Simulation summary

β-Si3N4(0001) with surface group densities of 6.0 nm⁻² for NH2 and 6.0 nm⁻² for NH, etch step (*N)2(*NH)Si(OH) + H2O(g) + H2O(g) → (*N)(*NH)Si(OH)2 + *NH + H2O(g) (H2O breaking the Si-N back bond (to *N), with a second H2O as the proton's relay), A_cell = 1.50 nm² by rev-vdW-DF2//r2SCAN+rVV10 (remark: not checked against measurements) => co-adsorption energy of both molecules before reaction (negative if bound) -1.01 eV, reaction energy (from the separated reactants to the separated products) 1.03 eV, reaction energy (from the separated reactants to the separated products, at the best site found) 0.14 eV, reaction energy (from the separated reactants to the adsorbed products, before desorption) 0.72 eV
monoclinic ZrO2(-111) hydroxylated with 2.3 terminal and 2.3 bridging OH plus 2.3 H2O per nm², etch step *Zr + *OH + HF(g) + H2O(g) → *Zr-F + H2O(g) + H2O(g) (HF turning OH into H2O, with H2O as the proton's relay), A_cell = 1.33 nm² by r2SCAN+rVV10 (remark: not checked against measurements) => co-adsorption energy of both molecules before reaction (negative if bound) -1.75 eV, reaction energy (from the separated reactants to the separated products) -0.28 eV, reaction energy (from the separated reactants to the separated products, at the best site found) -0.51 eV, reaction energy (from the separated reactants to the adsorbed products, before desorption) -2.19 eV
Si(111), with one OH on each top Si atom, etch step (*Si)3Si(OH) + H2O(g) + H2O(g) → (*Si)2Si(OH)2 + *SiH + H2O(g) (H2O breaking the Si-Si back bond, with a second H2O as the proton's relay), 1.15 nm² cell by HSE06-D3(BJ)//r2SCAN+rVV10 with a ωB97M-V cluster correction (remark: not checked against measurements) => co-adsorption energy of both molecules before reaction (negative if bound) -1.61 eV, reaction energy (from the separated reactants to the separated products) -0.32 eV, reaction energy (from the separated reactants to the adsorbed products, before desorption) -1.06 eV
GaN(0001) with 75% of the surface Ga atoms terminated by NH2 and 25% by NH3, etch step *Ga + *NH2 + HF(g) + H2O(g) → *Ga-F + H2O(g) + NH3(g) (HF turning NH2 into NH3, with H2O as the proton's relay), 1.05 nm² slab cell by rev-vdW-DF2//r2SCAN+rVV10 (remark: not checked against measurements; the polar slab has an unscreened field) => co-adsorption energy of both molecules before reaction (negative if bound) -0.95 eV, reaction energy (from the separated reactants to the separated products) -1.25 eV, reaction energy (from the separated reactants to the adsorbed products, before desorption) 0.02 eV
a-SiO2 with a free-OH surface coverage of 1.4 groups/nm², etch step (*O)3Si(OH) + H2O(g) + H2O(g) → (*O)2Si(OH)2 + *OH + H2O(g) (H2O breaking the Si-O back bond, with a second H2O as the proton's relay), scission of the 1.66 Å bond at the Si with starting Si-O bonds of 1.62, 1.63, 1.65 and 1.66 Å, in-plane cell area 1.45 nm² by HSE06-D3(BJ)//r2SCAN+rVV10 with a ωB97M-V cluster correction (remark: not checked against measurements; one patch of a glass that a learned potential made; one site of one small amorphous model; the surface is metastable, as it has a lower form) => co-adsorption energy of both molecules before reaction (negative if bound) -1.29 eV, reaction energy (from the separated reactants to the separated products) -1.71 eV, reaction energy (from the separated reactants to the adsorbed products, before desorption) -2.14 eV, desorption energy of the gaseous product 0.43 eV
Ge(100)(2×1) with two Br atoms per dimer (one on each Ge), etch step (*Ge)2(*GeBr)GeBr + H2O(g) + H2O(g) → (*Ge)2(*GeBr)Ge(OH) + HBr(g) + H2O(g) (H2O replacing Br, with a second H2O as the proton's relay), A_cell = 1.28 nm² by HSE06-D3(BJ)//r2SCAN+rVV10 (remark: not checked against measurements) => co-adsorption energy of both molecules before reaction (negative if bound) -0.85 eV, reaction energy (from the separated reactants to the separated products) 0.88 eV, reaction energy (from the separated reactants to the adsorbed products, before desorption) 0.13 eV, desorption energy of both gaseous products 0.76 eV